Calculated properties

Calculations on Ge incorporated on the Pd sublattice (site 1 of 2) in D022 NbPd₃ (doped with 6.67% germanium) with DFT-HSE06 yield a D(E) averaged from about 0.4 eV below to about 0.4 eV above E_F of 0.419 states/eV per atom.
With DFT-PBEsol, we obtain for Fe4Co8In3Ga in Pm-3m a D(E) averaged from about 0.4 eV below to about 0.4 eV above E_F of 0.600 states/eV per atom, a spin polarisation near the Fermi level of -25.20 %, a maximum local spin moment of 2.891 μB and a ΔH_mix relative to FeCo₂Ga (Fm-3m) and FeCo₂In (Fm-3m) of 4.370 meV atom⁻¹.
Calculations on Hf3AlN in Cmcm with DFT-HSE06 yield a D(E) averaged from about 0.4 eV below to about 0.4 eV above E_F of 0.380 states/eV per atom.
With DFT-PBEsol, we obtain for P incorporated on the O sublattice in Ba1 O12 W4 in Im-3m, no. 229 (site fraction 1/24) a D(E) averaged from about 0.4 eV below to about 0.4 eV above E_F of 0.194 states/eV per atom.